Calculated properties

[rev-vdW-DF2] SiFI* on Si/Ti-terminated Ti5Si3(0001) (remark: the program warned about an electronic state): shortest bond from adsorbate F to surface Ti = 2.13 Å, shortest bond from adsorbate Si to surface Ti = 2.42 Å, shortest bond from adsorbate I to surface Ti = 2.88 Å, F-Si bond length within the adsorbate = 1.76 Å, Si-I bond length within the adsorbate = 2.60 Å